crystal	case	functional	remark	reaction energy E_rxn, non-interacting separate adsorbates [eV]
reaction Rh(acac)(cod)* + O* → Rh(cyclo[CH2CH2CHCHCH2CHCHCH])(acac)* + OH* on Rh(100)	acac: acetylacetonate, cod: 1,5-cyclooctadiene	rev-vdW-DF2	this method puts whole depositions too far uphill	-0.28
reaction Ir(MeCp)(cod)* → Ir(cyclo[CCH2CH2CHCHCH2CH2CH])(MeCp)* + H* on Ir(100)	cod: 1,5-cyclooctadiene	rev-vdW-DF2	this method puts whole depositions too far uphill; an adsorbate's ring lies on the surface, and has nearly left its metal	-3.46